crystal, space group, case, theory, remark, result
perovskite SrTiO₃ with 1 Mg and 2 Ta both substituting for Ti per 4 formula units, -, "lowest-energy configuration found, zero stress, space group P-1, pseudocubic axes with a ≤ b ≤ c", LDA, not checked against measurements, unit-cell dimension a 3.913 Å; lattice parameter b 3.918 Å; c 3.935 Å; V per formula unit 60.32 Å^3; avg. ∠M–X–M (X = anion linking MX₆ octahedra) 164.2 °; maximum deviation of the cell angles from 90° 0.2 °
the reaction Ir(CH3C(CH2)CH3)(CO)3* → Ir(CO)3* + CH3C(CH2)CH3* on Al/Ir-terminated IrAl(110), -, -, rev-vdW-DF2, "this method missed its lab check; no saddle, and the path may rise further", "activation energy along the proposed path, from the adsorbed reactant 0.13 eV"
Fd-3m germanium host with phosphorus impurities at 3.12% occupancy of the Ge site (1.4×10²¹ cm⁻³), -, "neutral dopants arranged periodically, fixed undoped r2SCAN cell, without spin-orbit interaction, E_c evaluated at L", HSE06 on r²SCAN geometries, not checked against measurements, "ratio of doped to pristine band group velocity at the Fermi level, with supercell folding corrected for 0.99; Bloch character of the unfolded band at the Fermi energy 89 %; P contribution to the band at the Fermi level 7.4 %; projected weight of the undoped band on the atom to be replaced, at the Fermi surface 3.1 %"
"initially bare TiN(100), after adsorbing 1.4 F per nm²", -, "reaction HF(g) → F(surface) + 1/2 H2(g), 0.71 nm² cell", RPBE//r²SCAN+rVV10, not checked against measurements, mean ΔE_rxn from zero up to this coverage -1.44 eV
orthorhombic palladium monosilicide, -, -, r2SCAN, not checked against measurements, percentage Si s character of the projected density of states at the Fermi level 12 %; Si p contribution to the projected density of states at the Fermi level 46 %; PDOS_Si-d(E_F)/ΣPDOS(E_F) 1 %; percentage Pd s character of the projected density of states at the Fermi level 2 %; Pd p contribution to the projected density of states at the Fermi level 3 %; PDOS_Pd-d(E_F)/ΣPDOS(E_F) 37 %
a parallel bilayer of ZrS2 on H-MoTe2 midway between AbA BcA and AbA CaB stacking, -, "sites lettered from the bottom, anions in capitals, strained to a common lattice", rev-vdW-DF2, "not checked against measurements; rough, as the gap is nearly or fully closed; sensitive to the choice of valence shells", energy difference ΔE with respect to the AbA BcA stacking order 32.26 meV per unit cell; interlayer spacing d (between the facing atomic planes) 3.275 Å
ScAl7N8, Cm, "As on Sc's site, an ordered alloy, with the pure elements as reservoirs", rev-vdW-DF2 with HSE06 band edges, not checked against measurements, defect formation energy at mid-gap 4.68 eV; favored charge state for the Fermi level at the gap center 2 e
Σ51 (117)[1-10] symmetric tilt grain boundary in diamond-cubic C, -, -, HSE06, "from thin grains and few k-points, so it can be tenths of an eV off; a lower structure may exist; the cell has a built-in field", theoretical gap energy E_g 5.03 eV; energy of the highest occupied state relative to the bulk valence-band top -0.38 eV; lowest empty level relative to the bulk CBM -0.72 eV